Q: What does r²SCAN on HSE06 geometries give for the (Y$_{\mathrm{Zr}}$ + N$_{\mathrm{O}}$) complex in ordered Hf$_{0.5}$Zr$_{0.5}$O$_{2}$ (Pc) (polar orthorhombic phase, Hf and Zr in alternate (001) planes, charge +1, spin 1/2, on the O site with 2 Hf and 1 Zr at a mean 2.11 Å, about C1 symmetry, nucleus: O with 2 Zr at 2.04 to 2.12 Å and 1 Hf at 2.20 Å, 2.61 Å from the atom with the most spin)?
A: The ¹⁷O nuclear quadrupole coupling e²Qq/h is 1.27 MHz and the integrated spin magnetization in the atom's Voronoi volume is 0.033 electrons.

Q: What does r²SCAN on HSE06 geometries give for the point defect Ag$_{\mathrm{In}}$ in c-In$_{2}$O$_{3}$ (charge +1, spin 1/2, on the In site with 6 O at a mean 2.18 Å, about Ci symmetry, nucleus: O with 1 Ag at 2.04 Å and 3 In at 2.21 to 2.26 Å, 2.04 Å from the atom with the most spin, mean of 4 alike)?
A: The ¹⁷O nuclear quadrupole coupling e²Qq/h is -7.08 MHz and the integrated spin magnetization in the atom's Voronoi volume is 0.034 electrons.